crystal	space group	case	method	solution energy of Pt [eV]	enthalpy of dissolution per Pt atom at saturation [eV]	relaxation volume of the Pt solute [Å^3]
ZrHf₅N₆	C2/m	isolated Pt solute atom	DFT-r2SCAN	2.40	3.24	5.6
WC-type TaN	-	isolated Pt solute atom	DFT-r2SCAN	3.49	3.98	2.0
Co₂FeMn	P4/mmm	isolated Pt solute atom	DFT-r2SCAN	-0.87	0.35	8.2
Ir₃Fe₂	R-3m	isolated Pt solute atom	DFT-r2SCAN	-0.48	-0.17	3.2
NiCoSi₄	P4/mmm	isolated Pt solute atom	DFT-r2SCAN	-1.24	0.14	9.8
ordered Ta₀.₅Nb₀.₅C	R-3m	isolated Pt solute atom	DFT-r2SCAN	3.24	3.89	15.0
Co₇Fe	Fm-3m	isolated Pt solute atom	DFT-r2SCAN	-0.29	0.18	5.2
Ru₃Ta	Pm-3m	isolated Pt solute atom	DFT-r2SCAN	-1.17	-0.25	1.1
GaCo₈	I4/mmm	isolated Pt solute atom	DFT-r2SCAN	-0.27	0.87	2.8
FeV₂B₂	P4/mbm	isolated Pt solute atom	DFT-r2SCAN	0.34	1.41	5.2
Ir₄Fe	I4/m	isolated Pt solute atom	DFT-r2SCAN	0.01	0.32	1.1
Co₄Fe₅	I4/mmm	isolated Pt solute atom	DFT-r2SCAN	-0.28	0.29	5.9
rock-salt ZrN	Fm-3m	isolated Pt solute atom	DFT-PBEsol	2.53	4.15	17.0
WNbTa	Fmm2	isolated Pt solute atom	DFT-r2SCAN	-1.45	0.56	-3.5
MoTi₅N₆	C2/m	isolated Pt solute atom	DFT-r2SCAN	4.05	4.75	5.7
Zr3NbC4	R-3m	dilute Pt solute	DFT-r2SCAN	2.27	3.13	16.5